tin (space group C2/m, No. 12) by SCAN+rVV10 → calculated Eg 0.0 eV; vs experiment: Sn (α, Fd-3m): band gap 0.0 eV (0 K)
Li7Rh (space group Fm-3m, No. 225) by PBEsol+DMFT → largest persistent d-electron local moment in the paramagnet 0.046 μB, largest unscreened (instantaneous) d-shell local moment 0.983 μB, quasiparticle mass enhancement factor m*/mb 1.041
Ni4N3 (space group I4/mmm) by SevenNet-l3i5 (machine-learned potential) → lowest zone-centre optic mode frequency (negative when imaginary) 63.91 cm^-1
Na2CN2 (space group C2/m) by r²SCAN → conduction-band effective mass 0.69 m₀
Zn4PbS3Se2 (space group C2/m, No. 12) by PET-OMAD-S (machine-learned potential) → G_Hill 28.68 GPa, VRH-averaged elastic modulus E 73.44 GPa, Voigt-Reuss-Hill Poisson ratio ν_VRH 0.280, longitudinal wave velocity of the polycrystalline aggregate 3.867 km/s, isotropic aggregate VS 2.137 km/s, Debye temperature derived from elastic moduli 265.1 K
C17H13F3O5S (space group P-1) by CHGNet 0.3.0+D3(BJ) (machine-learned potential) (remark: without LO-TO splitting) → highest Γ-point phonon frequency 3172 cm^-1
Cu2Au3 (space group P-3m1, No. 164), [11-20] axis strained uniaxially by +1.2% by r²SCAN → unit-cell parameter a 4.229 Å, cell parameter along the c axis 5.235 Å, crystal density 14.54 g cm⁻³, average distance from each atom to its closest neighbor 2.589 Å, minimum first-shell coordination distance d_min of Au 2.588 Å, longest Au–X distance (X = first-shell neighbor) 3.098 Å
Al2STe2 (space group Imm2) by optB88-vdW → ΔEf -0.8 eV per atom